First-principles data

PBE gives the (100) surface of RuCoSi2 [P21] (13.7 Å film) an E$_{vac}$ − E$_F$ of 4.51 eV.